Computed values

[r2SCAN] TaWMoC3 in R3: computed band-gap energy = 0.0 eV
[PBE+U] Na2Cr6O13 in C2/m, #12: unit-cell edge length a = 14.85 Å, b = 3.795 Å, c-axis lattice parameter = 9.062 Å, conventional-cell β = 99.00 °
[PBE] CuBiF4 in Cmmm, #65, at 12 gigapascals (remark: doubtful): electronic DOS in a window of about ±0.2 eV centered on the Fermi energy = 0.353 states/eV per atom
[r2SCAN] TaNbC2 in Imma: computed band-gap energy = 0.0 eV
[r2SCAN] Ca2BiNbO6 in Amm2, #38, cell parameters taken from Sr2BiNbO6: nearest-neighbor distance averaged over all atoms = 2.023 Å, average distance from the Ca site to its 5 nearest neighbors = 2.447 Å
[LDA] CdI2-type hafnium disulfide: volume per atom = 21 Å^3/atom
[PET-OMat-S (machine-learned potential)] BiAlO3 in R3m, #160, biaxially strained by +3% in the (0001) plane: energy difference ΔE with respect to the unstrained lattice = 20.84 meV atom⁻¹, mean in-plane stress σ∥ (positive = tensile) = 9.098 GPa
[r2SCAN] zinc-blende AlP in F-43m: computed band-gap energy = 1.9 eV; vs measured: band gap = 2.49 eV (zincblende, 0 K, indirect)